First-principles data

the gas-phase reaction Mg(SiMe3)2 → Mg(SiMe3) + SiMe3
functional: PBE0-D3(BJ)
Mg-Si bond length to the leaving ligand in the reactant: 2.616 Å
cumulative Wiberg-Mayer bond order of the leaving ligand to the remaining fragment: 0.54
relaxed force constant of the cleaved bond, before cleavage: 86 N/m
net Bader charge on the leaving group in the reactant: -0.67 e
vertical electronic dissociation energy (unrelaxed fragments): 219 kJ mol⁻¹